At the DFT-r2SCAN level, the 13 O atoms (those within 4 Å of the defect) at an O vacancy holding one H (charge +1; as H on metal; the missing O was bonded to 2 In and 1 Ga; nearest metals Ga at 1.8 Å, In at 2.1 Å, In at 2.6 Å, In at 3.2 Å and In at 3.7 Å) in non-crystalline In–Ga–Zn oxide with [In]:[Ga]:[Zn] = 3:1:1 (remark: not checked against measurements; a learned potential made the glass; without the cell's charged background, about 0.2 eV higher per unit of positive charge) shows an average initial-state O 1s core-level binding energy shift relative to the same atoms in the defect-free structure of 0.15 eV. According to RPBE + harmonic transition-state theory on rescaled r2SCAN geometries and vibrations, Cl interstitial migration in Hf (hafnium) in #194 (direction of highest diffusivity, in the (001) plane, exposed to Cl$_2$ at 1 bar, treated as a dilute solid solution with no compound precipitation) (remark: not checked against measurements) has a log₁₀ of the permeability Φ (atoms m⁻¹ s⁻¹) at 100 °C of -7.4, a log₁₀ of the permeability Φ (atoms m⁻¹ s⁻¹) at 400 °C of 3.9 and a log₁₀ of the permeability Φ (atoms m⁻¹ s⁻¹) at 800 °C of 9.2. At the DFT-r2SCAN level, an O atom (bonded to 1 In, 1 Ga and 2 Zn; to 2 In, 1 Ga and 1 Zn without the defect; 3.65 Å from the defect) at an O vacancy (charge +2; the missing O was bonded to 2 In and 1 Ga; nearest metals In at 2.0 Å, Ga at 2.1 Å, Ga at 2.5 Å, In at 2.7 Å and Ga at 3.3 Å) in amorphous InGaZnO$_4$ quenched at 3 K/ps (remark: such values missed their lab check; a learned potential made the glass) shows a ¹⁷O quadrupole coupling C_Q (eQV_zz/h) of 3.24 MHz and an EFG asymmetry parameter η of 0.59. At the r2SCAN with HSE06 band edges level, a K$_{Zr}$ center in baddeleyite (zirconium oxide) (dopant-favourable growth limit, (Δμ_K, Δμ_Zr) = (-2.17, -9.04) eV with respect to the elements) (remark: not checked against measurements) shows a defect formation energy at the valence band maximum (q = +1) of 4.58 eV. At the HSE06 ΔSCF on r2SCAN+rVV10 geometries level, an O atom (in C3H9O4Si; bonded to C and Si; accepting an H bond from O) of the adsorbed product of the step O-SiMe2(OMe)* + O3 → O-SiMe(OMe)(OOOMe)* (earlier: SiMe2(OMe)2 binds at O-H and loses OMe as MeOH) on hydroxylated α-cristobalite SiO$_2$(101) (single silanols, 4.9 OH/nm²) (at a coverage of 0.61/nm²) (remark: its lab check passed, but had no case like this; the product may have lower forms) shows a binding energy E$_b$ of the oxygen 1s level with respect to the vacuum level of the surface without adsorbates (calibrated to one measured line) of 538.54 eV and a ΔBE(O 1s) vs. the substrate peak of 0.58 eV. At the r2SCAN molecular dynamics level, one impact of a neutral 25 eV Ar atom on free sheet of graphene (incident along the normal, on a line that passes 0.76 Å from C at the top and 0.86 Å from C at the top, slab at 0 K) (remark: not checked against measurements; one trajectory, not a mean) shows a N$_{broken}$ (slab bonds, final) of 0.00. According to LAK on r2SCAN geometries, an In atom (bonded to 6 O; 3.57 Å from the defect) at interstitial H (charge -1; as a hydroxyl; nearest metals Zn at 2.5 Å, Zn at 2.6 Å, In at 2.8 Å, Ga at 3.0 Å and In at 3.2 Å) in non-crystalline In–Ga–Zn oxide with [In]:[Ga]:[Zn] = 2:1:3 (remark: such values missed their lab check, which had only other elements; a learned potential made the glass; it may ionize in a larger cell; metals trap two of the electrons, and in HSE06 such forms are almost never as stable as charge +1; includes a lasting rearrangement of the glass) has an indium-115 quadrupolar coupling C_Q of -203 MHz. At the DFT-r2SCAN level, Na migration by the interstitial mechanism in Ti2AlN in P63/mmc shows a net Bader charge of the Na atom in the transition state of 0.62 e, a μ(Na) at the transition state of 0 μ_B, a relaxation volume ΔV$_{rel}$ at the transition state of 17.7 Å3, a nearest sodium-aluminum distance at the transition state of 2.31 Å and a nearest sodium-titanium distance at the transition state of 2.81 Å. According to r2SCAN molecular dynamics, the recoil ejection of H from the surface of clean Ge(100)-p(2×2) (buckled dimers) + 1.6 HCl/nm² (primary knock-on atom H, 0.51 Å deeper than the outermost atom, 1 H–Ge bond to the slab, directed along the normal toward vacuum, 1.28 nm² cell, 0 K) (remark: this method missed its lab check on differences between elements' cohesive energies) has a minimum recoil energy for ejection of 3.21 eV and a recoil threshold energy normalised by the frozen-atom removal energy of 1.02. According to DFT-HSE06, a Si dangling bond (backed by three N) with added Cl near the interface of SiO2 on Si3N4 (model 2) (2.3 Å into the a-Si$_3$N$_4$ from interface 1) (remark: one site in one model; shallow levels aren't counted; a lower structure may be missing) has an equilibrium charge state over the entire bandgap of amorphous Si$_3$N$_4$ of 0.00 e. At the ωB97M-V//ωB97X-D3(BJ) level, the gas-phase abstraction Ti(N(CH3)2)2Cl2 + CH3 → Ti(N(CH3)2)2Cl + CH3Cl shows an Eckart tunneling coefficient of the highest-lying transition state at 100 °C of 1.6, an Eckart tunneling coefficient of the highest-lying transition state at 200 °C of 1.3, an Eckart tunneling coefficient of the highest-lying transition state at 300 °C of 1.2 and an Eckart tunneling coefficient of the highest-lying transition state at 400 °C of 1.2. According to HISS, an O dangling bond (backed by three Hf) with F in place of the O near the interface of amorphous HfO2 on monolayer WS2 (1.5 Å into the amorphous HfO2 from interface 2) (remark: one site in one model; not checked against measurements) has a passivation reaction energy (negative if exothermic) exchanging atoms with F2 molecules and O2 molecules (Fermi level at mid-gap of monolayer WS2) of -2.71 eV. According to HSE06 on r2SCAN geometries, an O atom (bonded to 2 Ga and 1 Zn; 3.92 Å from the defect) at interstitial H (charge +1; as a hydroxyl; nearest metals Ga at 2.5 Å, Zn at 2.6 Å, Zn at 2.7 Å, Ga at 2.8 Å and Zn at 3.0 Å) in amorphous Ga-Zn oxide (Ga:Zn = 1:2) (remark: such values missed their lab check; a learned potential made the glass; includes a lasting rearrangement of the glass; the sign means little, as η is near 1) has a ¹⁷O quadrupole coupling C_Q (eQV_zz/h) of 4.91 MHz. At the r2SCAN+rVV10 level, the band of the in-plane vibration of H bonded to three Ir (the 3rd highest in wavenumber of 3 such; one mode per cell) at the reacting site after the step SiH3* → SiH2* + H* (earlier: SiH4 dissociates at its bond to H) on bare Ir(111) (1.0 nm² cell) (remark: such values missed their lab check in r2SCAN+rVV10; one H had left the Si atom beforehand, which the equation doesn't show; the product may have lower forms) shows an ω$_{harm}$ of 429 cm-1 and a harmonic vibrational frequency upon H-to-D isotopic substitution of 303 cm-1. At the r2SCAN+rVV10 level, arsenic atom replacing selenium in a free-standing GaSe monolayer (remark: such values missed their lab check) shows an ε(0/1+) − E$_v$ of -0.10 eV, an E$_c$ − ε(0/1+) of 2.69 eV, a vacuum-aligned ε(+1/0) of -6.18 eV, an ε(1-/0) − E$_v$ of 0.93 eV, an E$_c$ − ε(1-/0) of 1.66 eV and a vacuum-aligned ε(0/-1) of -5.16 eV. At the DFT-HSE06 level, Zr$_{Ga}$-V$_{Ga}$ in monoclinic gallia (energetically preferred configuration in each charge state) (remark: the supercell may bias an open shell's anisotropy; not checked against measurements) shows a hydrostatic strain-induced shift in formation energy for charge state q = 0 at ΔV/V = -1.5% of 79 meV, a hydrostatic strain-induced shift in formation energy for charge state q = 0 at ΔV/V = +1.5% of -88 meV, an E$_{form}$(ε$_{biax}$ = -2%) − E$_{form}$(ε$_{biax}$ = 0), (001) plane, q = 0 of 61 meV, an E$_{form}$(ε$_{biax}$ = +2%) − E$_{form}$(ε$_{biax}$ = 0), (001) plane, q = 0 of -58 meV, a ΔE$_f$ (q = 0) at -1% strain under uniaxial stress along [100] of 31 meV and a ΔE$_f$ (q = 0) at +1% strain under uniaxial stress along [100] of -22 meV.